First-principles data

[DFT (r2SCAN)] AlRuO4 (P21/c, no. 14): atomic volume = 9.8 Å^3/atom